First-principles data

At the DFT (r2SCAN) level, a Ga atom (bonded to 4 O at 1.85 to 1.88 Å) in amorphous phase of In-Ga-Zn-O with 1:2:1 cation stoichiometry (sample 2, generated by quenching, no defect introduced) (remark: such values missed their lab check; a learned potential made the glass) shows a C_Q(⁷¹Ga) of -5.9 MHz and a η_Q of 0.84.

At the DFT (r2SCAN) level, a Ga atom (bonded to 4 O at 1.84 to 1.91 Å) in amorphous InGaZnO4 (cooled at 270 K/ps) (defect-free, quenched sample 3) (remark: such values missed their lab check; a learned potential made the glass) shows a C_Q(⁷¹Ga) of 13.5 MHz and a η_Q of 0.45.

At the HSE06 on r²SCAN geometries level, a Ga atom (with a share of the trapped electrons; neighbours O at 1.92, 1.95 and 2.05 Å; nearest metal In at 2.72 Å; 3.22 Å from the defect) at interstitial H (charge -1; as a hydroxyl; nearest metals Zn at 2.6 Å, In at 2.7 Å, In at 2.8 Å, In at 3.0 Å and Ga at 3.2 Å) in amorphous In-Ga-Zn oxide (In:Ga:Zn = 2:2:1) (remark: such values missed their lab check; a learned potential made the glass; metals trap two of the electrons, and in HSE06 such forms are almost never as stable as charge +1; includes a lasting rearrangement of the glass) shows a C_Q(⁷¹Ga) of -34.9 MHz and a η_Q of 0.37.

At the HSE06 on r²SCAN geometries level, a Ga atom (bonded to 4 O at 1.78 to 1.93 Å) in amorphous In-Ga-Zn oxide (In:Ga:Zn = 1:1:2) (defect-free, quenched sample 5) (remark: such values missed their lab check; a learned potential made the glass) shows a C_Q(⁷¹Ga) of -25.1 MHz.

At the DFT (r2SCAN) level, a Ga atom (bonded to 4 O; 3.76 Å from the defect) at an O vacancy (charge 0; the missing O was bonded to 2 Ga and 1 Zn; nearest metals Ga at 1.4 Å, Zn at 1.8 Å, Ga at 2.1 Å, Ga at 3.3 Å and Zn at 3.3 Å) in amorphous Ga-Zn-O with Ga:Zn = 1:1 (remark: such values missed their lab check; a learned potential made the glass) shows a C_Q(⁷¹Ga) of 14.2 MHz and a η_Q of 0.40.

According to HSE06 on r²SCAN geometries, a Ga atom (bonded to 4 O at 1.83 to 1.91 Å) in Ga₂O₃ (amorphous) (sample 2, generated by quenching, no defect introduced) (remark: such values missed their lab check; a learned potential made the glass) has a C_Q(⁷¹Ga) of 16.6 MHz.

At the DFT (r2SCAN) level, a Ga atom (bonded to 4 O; 3.42 Å from the defect) at interstitial H (charge -1; as H on metal; nearest metals In at 1.8 Å, Zn at 2.0 Å, In at 2.8 Å, Ga at 2.9 Å and Zn at 3.2 Å) in amorphous phase of In-Ga-Zn-O with 1:3:2 cation stoichiometry (remark: such values missed their lab check; a learned potential made the glass; usually not the lowest form at this charge) shows a C_Q(⁷¹Ga) of 12.9 MHz and a η_Q of 0.51.

According to DFT (r2SCAN), a Ga atom (bonded to 5 O; 3.89 Å from the defect) at an O vacancy holding one H (charge -1; as H on metal; the missing O was bonded to 3 Ga; nearest metals Ga at 1.9 Å, Ga at 1.9 Å, Ga at 2.3 Å, Zn at 3.2 Å and Ga at 3.3 Å) in amorphous Ga-Zn-O with Ga:Zn = 2:1 (remark: such values missed their lab check; a learned potential made the glass; metals trap two of the electrons, and in HSE06 such forms are almost never as stable as charge +1) has a C_Q(⁷¹Ga) of -17.4 MHz and a η_Q of 0.60.

According to LAK on r²SCAN geometries, a Ga atom (bonded to 4 O; 2.43 Å from the defect) at an O vacancy holding one H (charge +1; as H on metal; the missing O was bonded to 1 In and 2 Ga; nearest metals In at 1.9 Å, Ga at 2.4 Å, Ga at 2.7 Å, Zn at 3.2 Å and Zn at 3.3 Å) in amorphous phase of In-Ga-Zn-O with 2:1:1 cation stoichiometry (remark: such values missed their lab check; a learned potential made the glass) has a C_Q(⁷¹Ga) of 30.9 MHz.

At the HSE06 on r²SCAN geometries level, a Ga atom (bonded to 4 O; 2.81 Å from the defect) at an O vacancy holding two H (charge 0; as two H on metals; the missing O was bonded to 3 Ga; nearest metals Ga at 1.6 Å, Ga at 2.0 Å, Ga at 2.1 Å, Ga at 3.5 Å and Ga at 3.5 Å) in amorphous Ga-Zn oxide (Ga:Zn = 5:1) (remark: such values missed their lab check; a learned potential made the glass) shows a C_Q(⁷¹Ga) of 12.4 MHz.

According to HSE06 on r²SCAN geometries, a Ga atom (bonded to 4 O; 3.80 Å from the defect) at an O vacancy holding one H (charge +1; as H on metal; the missing O was bonded to 2 In, 1 Ga and 1 Zn; nearest metals Ga at 1.9 Å, Zn at 2.5 Å, In at 2.7 Å, In at 3.1 Å and In at 3.6 Å) in amorphous phase of In-Ga-Zn-O with 3:2:1 cation stoichiometry (remark: such values missed their lab check; a learned potential made the glass) has a C_Q(⁷¹Ga) of -15.2 MHz.

According to DFT (r2SCAN), a Ga atom (bonded to 4 O; 2.97 Å from the defect) at interstitial H (charge -1; as a hydroxyl; nearest metals In at 2.6 Å, In at 2.8 Å, In at 2.8 Å, In at 2.9 Å and Ga at 3.0 Å) in amorphous In-Ga oxide (In:Ga = 3:1) (remark: such values missed their lab check; a learned potential made the glass; the structure isn't a minimum in HSE06; it may ionize in a larger cell; metals trap two of the electrons, and in HSE06 such forms are almost never as stable as charge +1; includes a lasting rearrangement of the glass) has a C_Q(⁷¹Ga) of 15.0 MHz and a η_Q of 0.36.